DFT results

CCSD(T)//PBE0-D3(BJ) predicts that the gas-phase reaction NbF5(C2H4) → NbF5 + C2H4 (remark: not checked against measurements) has a bond dissociation enthalpy, ΔH_298 of 36.7 kJ mol⁻¹.
PBEsol + non-self-consistent spin-orbit coupling on rescaled r2SCAN geometries predicts that a freestanding 1.15-nm-thick (100)-oriented thin film of zirconium nitride (space group No. 225) (5 atomic layers, 300 K, current along [011]) (remark: not checked against measurements) has a ballistic conductance per unit width for a Fermi level shift of -0.2 eV of 14.6 G₀/nm, a ballistic conductance per unit width for a Fermi level shift of -0.1 eV of 14.9 G₀/nm, a ballistic conductance per unit width for a Fermi level shift of +0.1 eV of 15.6 G₀/nm and a ballistic conductance per unit width for a Fermi level shift of +0.2 eV of 15.5 G₀/nm.
a collision-limit estimate on CCSD(T)//PBE0-D3(BJ) gives the gas-phase reaction SnCl4 → SnCl3 + Cl (remark: not checked against measurements) an upper bound on log10(k∞/s⁻¹) at 200 °C of -20.5, an upper bound on log10(k∞/s⁻¹) at 300 °C of -13.9 and an upper bound on log10(k∞/s⁻¹) at 400 °C of -9.2.
RPBE//rev-vdW-DF2 gives SiH3 on Si-terminated tetragonal MoSi2(112) with 16.9 preadsorbed Si atoms/nm² (1.24 nm² cell) (remark: the same calculation in rev-vdW-DF2 missed its lab check on clean surfaces; the surface itself rearranges; the layer rearranges into a lower form than its reference; the layer has a lower arrangement that the search missed) a formation energy referenced to gas-phase SiH4 and H2 of -0.67 eV and an adsorption energy difference from the bare surface (positive if weaker) of -0.16 eV.
B2GP-PLYP-D3(BJ)//ωB97X-D3(BJ) predicts that the gas-phase ion-pair formation e⁻ + BCl2(NHtBu) → BCl2⁻ + NHtBu⁺ (rearranged) + e⁻ (remark: not checked against measurements) has a thermochemical threshold at 0 K of 9.23 eV.
ωB97X-D3(BJ) gives the gas-phase reaction MoO2Br2 + HOSiH2OSiH2OH → MoO(OSiH2OSiH2OH)(OH)Br2 (second reactant: a molecular model of a pair of neighbouring silanols; surface modeled: silica) a Hirshfeld charge of Mo in the first reactant of 0.83 e, a H–O bond length (reacting bond, second reactant) of 0.97 angstrom and a H–O Mayer bond order in the second reactant (reacting bond) of 0.93.
HSE06 (partly with r2SCAN force constants) + T-matrix and Boltzmann transport predicts that Cr substituting for Al in alpha-alumina (neutral, 3 unpaired electrons, 1e20 defects/cm³) (remark: the same calculation in r2SCAN missed its lab check; leaves out scattering by the defect's spin or reorientation) has an average inverse relaxation time for phonon-defect scattering at 2 THz (mass term only) of 0.069 ns⁻¹, an average inverse relaxation time for phonon-defect scattering at 3 THz (mass term only) of 0.42 ns⁻¹, an average inverse relaxation time for phonon-defect scattering at 4 THz (mass term only) of 1.8 ns⁻¹, an average inverse relaxation time for phonon-defect scattering at 6 THz (mass term only) of 28 ns⁻¹, an average inverse relaxation time for phonon-defect scattering at 8 THz (mass term only) of 62 ns⁻¹ and an average inverse relaxation time for phonon-defect scattering at 12 THz (mass term only) of 30 ns⁻¹.
optB88-vdW//r2SCAN+rVV10 gives the reaction Ru(tmm)(CO)3 → C7H5O3Ru* + H* (by C-H scission; Ru(tmm)(CO)3 = tricarbonyl(trimethylenemethane)ruthenium) at a full inhibitor layer of aniline (bound by aniline → C6H6N* + ½ H2; 2.0 per nm²) on pristine Co(0001) (1.47 nm² cell) (remark: not checked against measurements; the inhibitors move aside, over an unknown barrier) an energy of the adsorbed products relative to the separated reactants of -2.17 eV.
B2GP-PLYP-D3(BJ)//ωB97X-D3(BJ) predicts that the gas-phase ion-pair formation e⁻ + TiH3Cl → TiH3⁺ (rearranged) + Cl⁻ + e⁻ (remark: not checked against measurements) has a thermochemical threshold at 0 K of 7.99 eV.
r2SCAN ΔSCF on r2SCAN+rVV10 geometries predicts that a C atom (in C2HF3O2; bonded to 3 F and C) of reacted CF3COOH (turned into C3H4F3O2 (with CH3 from the slab, on Si)) on α-cristobalite SiO2(101) slab terminated by 2.4 Me3SiO and 2.4 OH groups per nm² of surface (coverage 0.61 per nm²) (remark: not checked against measurements; one of several forms of this termination; other products may be lower) has a C 1s core-level shift with respect to C bound to 3 F and another C in gaseous CF3COOH of -2.03 eV, a C 1s chemical shift in the initial-state approximation, referenced to carbon bonded to 3 F and one C in the free CF3COOH molecule of -1.06 eV and a C 1s BE shift due to final-state effects (ref. C bound to 3 F and C in CF3COOH vapour) of -0.97 eV.
DD-PBE0 gives two H sitting in one O vacancy of amorphous Ga-Zn oxide having Ga:Zn = 1:2 (mean over sites) (remark: a learned potential made the glass; not checked against measurements) a reaction energy (eV/H) for vacancy filling from gaseous H2, empty q = 0, filled q = 0, Fermi level pinned at the CBM, negative = favorable of -0.03 eV and a reaction energy (eV/H) for vacancy filling from gaseous H2, empty q = +2, filled q = 0, Fermi level pinned at the CBM, negative = favorable of -0.98 eV.
DD-PBE0 on HSE06 geometries gives a vacancy of O next to a vacancy of Zn in wurtzite ZnO (space group P63mc) (charge +2, spin 1, about Cs symmetry, nucleus: Zn with 4 O at 1.94 to 2.01 Å, 2.01 Å from the atom with the most spin, mean of 2 alike, the higher in isotropic coupling's size of 2 such) (remark: the isotropic part lacks core polarization) a ⁶⁷Zn Fermi contact parameter a of -9.85 MHz and a ⁶⁷Zn dipolar hyperfine coupling T (A∥ = a_iso + 2T) of 1.26 MHz.